compound, case, functional, remark, ΔE_diss(0 K) [eV]
gas-phase dissociation C6H5I → C6H4I (SMILES Ic1[c]cccc1) + H, parent molecule: iodobenzene, ωB97M-V//ωB97X-D3(BJ), not checked against measurements, 4.85
the gas-phase dissociation Zr(MeCp)2 → Zr(MeCp) + MeCp, -, PBE0-D3(BJ)//ωB97X-D3(BJ), not checked against measurements; a ground state's spin is unsure, 4.65
splitting of a free HfF2Cl2 molecule into neutral HfFCl2 and F fragments, -, PBE0-D3(BJ)//ωB97X-D3(BJ), not checked against measurements, 6.73
the gas-phase dissociation GeHMe2Cl → GeHMeCl + CH3, -, PBE0-D3(BJ)//ωB97X-D3(BJ), not checked against measurements, 3.31
splitting of a free CH2FO molecule into neutral HCOF and H fragments, parent molecule: fluoromethoxy radical, B2GP-PLYP-D3(BJ)//ωB97X-D3(BJ), not checked against measurements, 0.33
reaction Bi(SH)2(g) → Bi(SH)(g) + SH(g), -, PBE0-D3(BJ)//ωB97X-D3(BJ), not checked against measurements, 2.04
gas-phase dissociation LaMeCl2 → LaCl2 + CH3, -, PBE0-D3(BJ)//ωB97X-D3(BJ), not checked against measurements, 2.70
the gas-phase dissociation OsO4 → OsO3 + O, -, r2SCAN-D4//ωB97X-D3(BJ), not checked against measurements, 5.09
splitting of a free CCl2I molecule into neutral CClI and Cl fragments, -, ωB97M-V//ωB97X-D3(BJ), not checked against measurements, 3.04
gas-phase dissociation Sn(iPr)(NMe2)2 → Sn(iPr)(NMe2) + NMe2, -, PBE0-D3(BJ)//ωB97X-D3(BJ), not checked against measurements, 1.10
gas-phase dissociation AlH(tBu) → AlH + tBu, -, PBE0-D3(BJ)//ωB97X-D3(BJ), not checked against measurements, 1.44
gas-phase dissociation C6H5Cl → Ph + Cl, parent molecule: chlorobenzene, B2GP-PLYP-D3(BJ)//ωB97X-D3(BJ), not checked against measurements, 4.13